First-principles data

formula, space group, case, theory, result, experiment
Sc5YN6, C2/m, -, DFT (PBEsol), compression modulus 202 GPa, -
Ga2NP, "P3m1, no. 156", constrained to the Al2NP lattice, PET-OMAD-S (machine-learned potential), Hill-averaged shear modulus G_H 53.71 GPa; Young's modulus (Voigt–Reuss–Hill average) 141.0 GPa; elastic constant C11 188.3 GPa; elastic constant C12 85.60 GPa; elastic constant C13 81.25 GPa; elastic constant C33 266.4 GPa, -
In2BP3, "P3m1, no. 156", -, DFT (PBEsol), formation energy per atom 0.1 eV atom⁻¹, -
ordered Hg0.5Mg0.5Se, "P3m1, no. 156", P3m1 atomic arrangement with 12% mixed pairs, SevenNet-l3i5 (machine-learned potential), volume 29 Å³/atom, -
Sr2SbNbO6, "Pmm2, no. 25", -, PW91, volume 17 Å³/atom, -
TiMoCN, "P3m1, no. 156", -, DFT (PBE), formation energy per atom -0.5 eV atom⁻¹, -
V3WS8, "Imm2, no. 44", -, PBE+D3(BJ), theoretical density 4.921 g cm⁻³; mean distance to the closest neighbouring atom 2.348 Å; unit cell dimension a 3.140 Å; b 23.41 Å; unit-cell edge length c 5.446 Å; average distance from the V site to its 6 nearest neighbors 2.344 Å, -
ordered ZnIn0.5Al1.5O4, "Cm, no. 8", "-4.5% (100) biaxial strain, out-of-plane dimension fixed", PBE+D3(BJ), computed electronic band gap 2.4 eV, -
IrGe, "Pnma, no. 62", under biaxial strain of -0.5% in the (001) plane, DFT (r2SCAN), maximum first-shell bond length around iridium 3.195 Å; strain perpendicular to the (001) plane 0.562 %, -
NiBNP, "P-6m2, no. 187", under biaxial strain of -1.2% in the (0001) plane, rev-vdW-DF2, strain perpendicular to the (0001) plane 1.165 %, -
CuZn2O3, "P3m1, no. 156", -, DFT (PBE), theoretical density 5.495 g cm⁻³; mean distance to the closest neighbouring atom 1.981 Å; unit cell dimension a 3.257 Å; unit-cell edge length c 15.95 Å; average distance from the Cu site to its 4 nearest neighbors 1.991 Å, -
ordered PbGe0.25Sn0.75, "Cm, no. 8", -, DFT (PBEsol), DOS within ~0.2 eV of E_F 0.180 states/eV per atom, -
ordered Si0.5Ge0.5, "R3, no. 146", -, optB88-vdW, compression modulus 64 GPa, -
Na4BN2Cl, "P4/mmm, no. 123", -, DFT (PBEsol), elastic constant C11 57.87 GPa; elastic constant C12 16.33 GPa; elastic constant C13 -0.56 GPa; elastic constant C33 0.48 GPa; elastic constant C44 -1.62 GPa, -
TiO2, "C2/c, no. 15", -, DFT (PBE), "computed direct gap E_g,dir 3.428 eV", "TiO2 (anatase, I41/amd): smallest direct gap = 3.5 eV"
TaNbO5, "C2/m, no. 12", -, DFT (PBE), shortest Nb–neighbor distance in the first coordination shell 1.916 Å; maximum first-shell bond length around niobium 2.237 Å, -
spinel MgGa2O4, Fd-3m, -, PW91, "computed direct gap E_g,dir 3.120 eV", -
ordered Al0.625In0.125Ga0.25Sb0.25As0.75, "Pm, no. 6", under uniaxial strain of +2% in the [010] direction, DFT (PBE), orientationally averaged effective hole mass (harmonic average) 0.310 m_e, -
Ga7PAs6, R3m, "-3.6% biaxial strain in the (0001) plane, other dimensions held", PBE+D3(BJ), "computed direct gap E_g,dir 0.844 eV", -
B2NP, R3m, -1.6% biaxial strain in the (0001) plane, DFT (LDA), "strain energy 7.745 meV atom⁻¹; average in-plane normal stress (+ tensile, − compressive) -9.015 GPa", -
ordered Ta0.5Nb0.5Ru, "I4/mmm, no. 139", at a pressure of 10 GPa, LAK, volume 16 Å³/atom, -
NaSrP, P-62m, -0.5% biaxial strain in the (0001) plane, DFT (LDA), "computed direct gap E_g,dir 1.113 eV", -
NaBBr4, Cmcm, -, PET-MAD-S 1.6 (machine-learned potential), volume 31 Å³/atom, -
GdOBr, "P4/nmm, no. 129", "-3% (001) biaxial strain, out-of-plane dimension fixed", SevenNet-l3i5+D3(BJ) (machine-learned potential), "strain energy 19.69 meV atom⁻¹; average in-plane normal stress (+ tensile, − compressive) -5.550 GPa", -